Simulation summary

DFT (PBE) predicts that the (112) surface of tetragonal TiSb2 (#140) has a WF of 4.31 eV. DFT (r2SCAN) gives cubic TlPaO3 (#221) a magnetic moment per atom of 0.00 Bohr magnetons per atom. DFT (r2SCAN) predicts that the (113) surface of tetragonal Pd6P (#123) has a specific surface energy of 1.52 J m-2. DFT (r2SCAN) predicts that tetragonal LuHfF7 (#105) has a calculated smallest direct band-gap energy E_g,dir of 7.18 eV. r²SCAN predicts that Si grown at 1200 °C and doped with B to 10^18.5 cm⁻³ (remark: in holes, at the solubility limit) has a common logarithm of the doping limit per cubic centimetre of 20.15. r²SCAN gives GaN doped to 10^16.5 cm⁻³ with magnesium, grown at 650 °C in 10^0 bar of hydrogen with the anion chemical potential a fraction 1 of the way from the anion-poor to the anion-rich limit, and subsequently annealed at 650 °C (remark: hydrogen from H2 or its compound with the anion, whichever gives it the lower chemical potential) an electron chemical potential at 300 K of 0.230 eV and a thermal ionisation energy of the acceptor of 0.218 eV. DFT (PBE) predicts that the (001) surface of Sc2Zr3Te10 (C2/m) has a WF of 5.40 eV. hybrid DFT (HSE06) predicts that Sc2SiI2 (R-3m) has a calculated smallest direct band-gap energy E_g,dir of 1.04 eV. DFT (r2SCAN) predicts that tetragonal AcRhSi3 (#107) has a theoretical density of 7.27 g cm⁻³, an energy relative to competing phases of -67 meV/atom, a cohesive energy of the solid of 5.38 eV atom⁻¹ and a DOS at the Fermi level of 0.34 per eV per atom. LDA against the same mixture gives Sr3PO4N (Fmm2) (compare: mixture) a LDA energy relative to the mixture of competing phases of 21 meV/atom. DFT (r2SCAN) predicts that monoclinic CrFeSb4 (#10) has a maximum magnetic moment on an individual atom of 3.08 Bohr magnetons, a saturation magnetic polarisation J_s of 0.00 T, an absolute spin polarisation at the Fermi level of 0.0 % and an energy change from FM to the most stable non-FM ordering of -50 meV per magnetic atom. PET-MAD predicts that the (210) surface of HoRhZn (Pnma) has a non-dissociative CH4 adsorption energy for structures optimised and evaluated with a machine-learning interatomic potential of -0.29 eV and a co-adsorption energy of neighbouring CH4 fragments from a machine-learning interatomic potential at its own optimised geometries of -0.26 eV.